DFT results

Task: estimate the r2SCAN ΔSCF on r2SCAN+rVV10 geometries result for a surface Ga atom (bonded to 4 O, and to N of the adsorbate; 2.6 Å below the adsorbate-free surface's top heavy atom) beside intact adsorbed N2H4 on amorphous InGaZnO4 surface with OH at an areal density of 6.9 nm⁻² (adsorbed at an areal density of 0.86/nm²) (remark: its lab check passed, but had no case like this; one small patch, and a learned potential made the glass; the surface is metastable, as it has a lower form; its calibration, in a metal, may not carry over).
Answer: Ga 2p3/2 BE (vs. E_vac of the adsorbate-free surface, one-point calibration to experiment) 1121.99 eV